Boltzmann equation in r²SCAN run on Pb4TiSn2TeO13 (P21, no. 4), temperature: 300 finished: average lattice thermal conductivity at 300 K from the Boltzmann transport equation with r2SCAN = 0.88 W/m-K, smallest principal value of the lattice thermal conductivity tensor at 300 K from the Boltzmann transport equation with r²SCAN = 0.78 W/m-K, lattice thermal conductivity anisotropy ratio κ_max/κ_min at 300 K (BTE, r2SCAN) = 1.24, r2SCAN Boltzmann-equation mean phonon linewidth relative to frequency at 300 K = 7.34 %, Wigner coherence term as a fraction of the total lattice thermal conductivity at 300 K (r2SCAN, Boltzmann transport) = 69.33 %
Boltzmann equation in r²SCAN+rVV10 run on LiScS2 (P3m1, no. 156), temperature: 300, grain: 20 finished: average lattice thermal conductivity at 300 K from the Boltzmann transport equation with r2SCAN = 12.56 W/m-K, smallest principal value of the lattice thermal conductivity tensor at 300 K from the Boltzmann transport equation with r²SCAN = 6.43 W/m-K, lattice thermal conductivity anisotropy ratio κ_max/κ_min at 300 K (BTE, r2SCAN) = 2.43, r2SCAN Boltzmann-equation mean phonon linewidth relative to frequency at 300 K = 1.34 %, Wigner coherence term as a fraction of the total lattice thermal conductivity at 300 K (r2SCAN, Boltzmann transport) = 1.03 %, mean phonon thermal conductivity κ_ph at 300 K and 20 nm grain size calculated using r2SCAN with van der Waals corrections = 4.7 W/m-K
Boltzmann equation in r²SCAN run on MgSi10C10 (P3m1), temperature: 300 finished: average lattice thermal conductivity at 300 K from the Boltzmann transport equation with r2SCAN = 108.28 W/m-K, lattice thermal conductivity along the least conductive direction at 300 K (r2SCAN) = 48.52 W/m-K, κ_L,max/κ_L,min (r2SCAN, 300 K) = 2.8, mean phonon Γ/ω (r2SCAN, 300 K) = 0.2 %, Wigner coherence term as a fraction of the total lattice thermal conductivity at 300 K (r2SCAN, Boltzmann transport) = 0.22 %
Boltzmann equation in r²SCAN run on Ag2CuTaTe4 (P-42m), temperature: 300 finished: average lattice thermal conductivity at 300 K from the Boltzmann transport equation with r2SCAN = 2.65 W/m-K, smallest principal value of the lattice thermal conductivity tensor at 300 K from the Boltzmann transport equation with r²SCAN = 2.38 W/m-K, lattice thermal conductivity anisotropy ratio κ_max/κ_min at 300 K (BTE, r2SCAN) = 1.34, r2SCAN Boltzmann-equation mean phonon linewidth relative to frequency at 300 K = 2.44 %, Wigner coherence term as a fraction of the total lattice thermal conductivity at 300 K (r2SCAN, Boltzmann transport) = 1.48 %